Simulation summary

We ran PET-OMAD-S (machine-learned potential) on cubic AlLaO3 in Pm-3m (+1.5% uniaxial strain along [111]) and found that its ΔE vs. the undeformed cell is 2.635 meV/atom and its σ (uniaxial, tension positive) is 4.925 GPa.
When Cd2MgTe3 in P3m1 is calculated with LAK, the E_form is -0.74 eV/atom.
We ran PBE+D3(BJ) on Zr2W2S5Se3 in P3m1 and found that its atomic volume is 20.3 Å³ per atom.
We ran DFT-LDA on Al2ScBiO6 in I-42m (at 4 GPa) and found that its mh* (harmonic average over directions) is 0.921 m₀.
We ran PBE+D3(BJ) on AuCs in Pm-3m and found that its calculated band gap Eg is 0.94 eV. Measurements on AuCs (Pm-3m) find an optical gap of 2.6 eV (CsCl type, 298 K).
We ran PBEsol0 on AlGaBAs3 in P3m1 and found that its calculated band gap Eg is 1.32 eV.
When TiZrPb2O6 in I4mm (-2.4% biaxial strain in the (001) plane, other dimensions held) is calculated with PET-MAD-S 1.6 (machine-learned potential), the ΔE vs. the undeformed cell is 17.72 meV/atom and the half-trace of the in-plane stress tensor (compression negative) is -9.283 GPa.
When CuCo3 in I4/mmm is calculated with PET-OMat-S (machine-learned potential), the atomic volume is 11.1 Å³ per atom.
When CaZrIr6Si4 in P6/mmm (at 6 GPa) is calculated with PET-OMAD-S (machine-learned potential), the atomic volume is 15.3 Å³ per atom.
When CuAu-ordered Ga2PAs in P-4m2 is calculated with DFT (PBE), the atomic volume is 22.2 Å³ per atom.
We ran DFT (PBE) on RuCoPt2Si8 in P2/m (at 2.5 GPa) and found that its density of states within about 0.4 eV of the Fermi energy is 0.287 states/eV per atom.
When Hf2CN in R-3m (+1% uniaxial strain along [100], other dimensions held) is calculated with DFT (PBE), the density of states within about 0.2 eV of the Fermi energy is 0.228 states/eV per atom, the ⟨vF⟩ is 8.783 10⁵ m/s, the ΔE vs. the undeformed cell is 1.786 meV/atom and the σ (uniaxial, tension positive) is 4.818 GPa.